When Ba2CrO4 (I4/mmm) (on the lattice of Ba2MoO4) is calculated with DFT-PBEsol, the calculated energy gap is 0.00 eV.
We ran DFT-HSE06 on RuAl3 (P-3m1) (remark: doubtful: it includes the strain energy of another functional's geometry) and found that its E_form is -0.29 eV per atom.
We ran MACE-MPA-0 (machine-learned potential) on Y2Ru2Zn (Immm) and found that its lowest zone-centre optic mode frequency (negative when imaginary) is 70.98 cm-1.
When YLu5Ru4In2 (I4/mmm) is calculated with r2SCAN+SOC, the E_form is -0.56 eV per atom.
We ran DFT-PBEsol on IrB (iridium monoboride) (P63/mmc) and found that its lowest zone-centre optic mode frequency (negative when imaginary) is 163.1 cm-1.
We ran DFT-PBEsol on CaMg5Sb4 (P-3m1) (remark: doubtful: the gap is so narrow that the bands may be inverted) and found that its electron band mass is 0.28 m_0.
When Hf2RhAu3 (P4mm) is calculated with HISS, the calculated energy gap is 0.00 eV.
When AgIn2Au (I4mm) is calculated with DFT-PBEsol, the bulk modulus B is 68 GPa.
When Cs2RbInF4 (P2/m) is calculated with WC, the calculated energy gap is 3.20 eV.
When Ba4FeCuO6 (C2/m) is calculated with DFT-PBEsol (remark: without LO-TO splitting), the highest-frequency Γ mode without LO–TO splitting is 612 cm-1.
When ZrTiCu (I4mm) is calculated with r2SCAN+SOC, the D(E) averaged from about 0.2 eV below to about 0.2 eV above E_F is 0.563 states/eV per atom and the mean Fermi velocity ⟨v_F⟩ is 3.443 10⁵ m/s.
We ran DFT-PBEsol on Mo3Cu (Pm-3n) and found that its calculated energy gap is 0.00 eV.